Computed values

cubic Cu3PSe4 (#215), (001) biaxial strain, ε = -1%
functional: GGA-PBEsol
D(E) averaged from about 0.2 eV below to about 0.2 eV above EF: 0.324 states/eV per atom
strain energy: 0.858 meV per atom
average in-plane stress (tensile positive): -0.711 GPa